{"formula": "Sc2CuGa8", "sg": "P4/mmm, no. 123", "case": "in the unit cell of Lu2CuGa8", "xc": "DFT-PBEsol", "DOS within ~0.4 eV of EF [states/eV per atom]": 0.392}
{"formula": "Na2H2OS", "sg": "Pm, no. 6", "xc": "DFT (LDA)", "unit cell dimension a [Å]": 3.474, "b [Å]": 3.788, "unit-cell parameter c [Å]": 5.977, "D_calc [g/cm^3]": 2.054, "average distance from each atom to its closest neighbor [Å]": 1.544, "β (conventional cell) [deg]": 99.16}
{"formula": "ordered InSb0.6As0.4", "sg": "I-4m2, no. 119", "xc": "DFT-PBE", "enthalpy of formation [eV atom⁻¹]": -0.15}
{"formula": "ordered In0.25Ga0.75N", "sg": "P3m1, no. 156", "xc": "GFN1-xTB (tight binding)", "elastic modulus C44 [GPa]": 36.06, "Poisson's ratio (Hill)": 0.293, "empirically estimated Vickers hardness [GPa]": 6.733, "aggregate compressional wave velocity VP [km/s]": 5.183, "polycrystalline transverse sound velocity [km/s]": 2.806, "elastic Debye temperature θD [K]": 387.5}